Calculated properties

1. elementary step (CH3)2NNH2* → CH3N(CH2)NH2* + H* on Ru(0001) precovered with 1.9 cyclopentadienyl groups per nm², lateral cell area: 1.59 nm²: r2SCAN+rVV10//rev-vdW-DF2 (remark: the same calculation in rev-vdW-DF2 missed its lab check on clean surfaces' barriers) activation barrier from the adsorbed reactant 0.71 eV
2. ring opening of adsorbed cyclo[CCCHCH(O)CH] to CHCCCHCHO* on Ir(100): rev-vdW-DF2 (remark: this method missed its lab check) activation barrier from the adsorbed reactant 1.05 eV
3. the reaction Si2H6* → SiH3SiH2* + H* on Si-terminated tetragonal MoSi2(112) precovered with 5.6 I per nm², 1.24 nm² cell: r2SCAN+rVV10//rev-vdW-DF2 (remark: the same calculation in rev-vdW-DF2 missed its lab check on clean surfaces' barriers; the surface itself rearranges; the barrier may be far too high, as the path may not begin at the reactant's lowest pose; the layer rearranges into a higher form than its reference, and a lower one may exist; the search may have missed a lower arrangement of the layer) activation barrier from the adsorbed reactant 0.70 eV
4. the reaction SiHCl3* → SiHCl2* + Cl* on Si-terminated TaSi2(10-12) precovered with 11.8 Si per nm², 1.53 nm² cell: optB88-vdW//rev-vdW-DF2 (remark: the same calculation in rev-vdW-DF2 missed its lab check on clean surfaces' barriers) activation barrier from the adsorbed reactant 0.59 eV, reverse activation barrier from the separately adsorbed products 1.63 eV, energy of the transition state relative to the gas-phase reactant -0.02 eV
5. elementary step HCOOH* → CHOH* + O* on PF3-covered Mo(110) with 3.6 preadsorbed PF3 per nm², lateral cell area: 1.12 nm²: optB88-vdW//rev-vdW-DF2 (remark: the same calculation in rev-vdW-DF2 missed its lab check on clean surfaces' barriers) activation barrier from the adsorbed reactant 0.34 eV, reverse activation barrier from the separately adsorbed products 1.53 eV, energy of the transition state less that on the clean surface, both relative to the gas -0.19 eV
6. SiH2Cl2* → SiHCl2* + H* on Mo3Si(110), Si-terminated, 3.0 CO nm⁻² precoverage, lateral cell area: 1.35 nm²: optB88-vdW//rev-vdW-DF2 (remark: the same calculation in rev-vdW-DF2 missed its lab check on clean surfaces' barriers; an adsorbed state may be short-lived; it may split as it lands; the top lies below the separated reactants or products) activation barrier from the adsorbed reactant 0.12 eV
7. the reaction Rh(EtCp)(CO)2* → Rh(cyclo[C(CHCH3)CHCHCHCH])(CO)2* + H* on Rh(111) precovered with 10.2 H per nm², 1.57 nm² cell: optB88-vdW//rev-vdW-DF2 (remark: the same calculation in rev-vdW-DF2 missed its lab check on clean surfaces' barriers) activation barrier from the adsorbed reactant 0.64 eV, energy of the transition state relative to the gas-phase reactant -2.50 eV, energy of the transition state less that on the clean surface, both relative to the gas 0.30 eV
8. the reaction Al(CH3)2Cl* → Al(CH3)2* + Cl* on Al/Sc-terminated Al3Sc(111) precovered with 4.3 N(CH3)2 per nm², 1.16 nm² cell: optB88-vdW//rev-vdW-DF2 (remark: the same calculation in rev-vdW-DF2 missed its lab check on clean surfaces' barriers; the surface itself rearranges; the layer rearranges into a higher form than its reference, and a lower one may exist; an adsorbed state may be short-lived; the barrier may be far too high, as the path may not begin at the reactant's lowest pose; a lower path, on which other bonds change too, may exist) activation barrier from the adsorbed reactant 1.38 eV
9. the reaction Ru(dmbd)(CO)3* → Ru(dmbd)(CO)2* + CO* on Al-terminated RuAl(100) precovered with 1.2 dmbd per nm², 1.61 nm² cell, dmbd: 2,3-dimethylbutadiene: optB88-vdW//rev-vdW-DF2 (remark: the same calculation in rev-vdW-DF2 missed its lab check on clean surfaces' barriers; the barrier may be far too high, as the path may not begin at the reactant's lowest pose; the saddle has no imaginary mode on a rigid slab) activation barrier from the adsorbed reactant 1.00 eV
10. reaction Co(iPr-amd)2* → Co(iPr-amd)* + iPr-amd* on Si-terminated CoSi2(111) precovered with 6.1 Co per nm², 1.49 nm² cell, iPr-amd: N,N'-diisopropylacetamidinate: rev-vdW-DF2 (remark: this method missed its lab check on clean surfaces' barriers; the program warned about an electronic state; DFT didn't follow the whole path) activation barrier from the adsorbed reactant 0.44 eV
11. the reaction HfH(cyclo[CCHCHCHCH])Cp(NH)* → HfHCp(NH)* + cyclo[CCHCHCHCH]* on Hf/N-terminated HfN(100): rev-vdW-DF2 (remark: this method missed its lab check; only an estimate, as no saddle converged) activation barrier from the adsorbed reactant 1.37 eV
12. CH2C* dissociation to CHC* and H* on NiSi(010) with mixed Ni/Si termination (indexed with b < a < c): optB88-vdW//rev-vdW-DF2 (remark: the same calculation in rev-vdW-DF2 missed its lab check) activation barrier from the adsorbed reactant 1.46 eV
13. the reaction Si3H8* → SiH3SiH2SiH2* + H* on Si-terminated tetragonal WSi2(112) precovered with 9.6 CO per nm², 1.24 nm² cell: optB88-vdW//rev-vdW-DF2 (remark: the same calculation in rev-vdW-DF2 missed its lab check on clean surfaces' barriers; the surface itself rearranges; the layer rearranges into a lower form than its reference; the layer has a lower arrangement that the search missed; counts from the reactant's rearranged layer; the top may be too high, as its layer is in a higher form than the reactant's; the search may have missed a lower arrangement of the layer; may include a further rebuilding of the surface; the layer is metastable; only an estimate, as no saddle converged; the top lies below the separated reactants or products) activation barrier from the adsorbed reactant 1.32 eV
14. CHCHCHCHCO(ads) → CCHCHCHCO(ads) + H(ads) on the Pt(111) surface: optB88-vdW//rev-vdW-DF2 (remark: the same calculation in rev-vdW-DF2 missed its lab check) activation barrier from the adsorbed reactant 0.68 eV
15. the reaction SiH2I2* → SiH2I* + I* on Ni-terminated δ-Ni2Si(100) (axes b < a < c) precovered with 2.9 CH2CHCH2 per nm², 1.05 nm² cell: optB88-vdW//rev-vdW-DF2 (remark: the same calculation in rev-vdW-DF2 missed its lab check on clean surfaces' barriers; the layer rearranges into a higher form than its reference, and a lower one may exist; it may split as it lands; the barrier may be too high, as the path starts above the reactants' lowest state; the saddle has no imaginary mode on a rigid slab; the barrier may be too low, as DFT didn't follow the whole path) activation barrier from the adsorbed reactant 0.97 eV
16. reaction Cu(Cp)* → Cu(cyclo[CCHCHCHCH])* + H* on Al/Cu-terminated θ-CuAl2(101): RPBE//rev-vdW-DF2 activation barrier from the adsorbed reactant 1.35 eV
17. the reaction AlH2Cl* → AlH2* + Cl* on Al-terminated NiAl(100): RPBE//rev-vdW-DF2 (remark: an earlier saddle may be higher) activation barrier from the adsorbed reactant 0.44 eV, energy of the transition state relative to the gas-phase reactant -1.76 eV
18. reaction Zr(C2H5)CpCl2* → Zr(C2H4)CpCl2* + H* on Al-terminated D023-ZrAl3(110): rev-vdW-DF2 (remark: this method missed its lab check; a bond is so stretched that an adsorbate may be little more than its pieces; the barrier may be too low, as DFT didn't follow the whole path; the barrier may be far too high, as the path may not begin at the reactant's lowest pose) activation barrier from the adsorbed reactant 0.96 eV
19. splitting of surface-bound SiH3CH3 into surface-bound SiH2CH3 and one hydrogen adatom on the Si termination of C54-TiSi2(111) precovered with N(CH3)2 at an areal density of 3.7 nm⁻², lateral cell area: 1.36 nm²: rev-vdW-DF2 (remark: this method missed its lab check on clean surfaces' barriers; the barrier may be too high, as the path starts above the reactants' lowest state; the layer rearranges into a higher form than its reference, and a lower one may exist) activation barrier from the adsorbed reactant 0.73 eV, reverse activation barrier from the separately adsorbed products 0.90 eV, energy of the transition state relative to the gas-phase reactant 0.43 eV
20. reaction MoH(Cp)* → MoH* + (Cp)* on Si-terminated Mo5Si3(110): RPBE//rev-vdW-DF2 (remark: the saddle has no imaginary mode on a rigid slab) activation barrier from the adsorbed reactant 2.86 eV
21. the reaction Hf(CH3O)(MeCp)(CH3)* → Hf(MeCp)(CH3)* + CH3O* on Si-terminated HfSi(210) (axes b < c < a): rev-vdW-DF2 (remark: this method missed its lab check) activation barrier from the adsorbed reactant 1.28 eV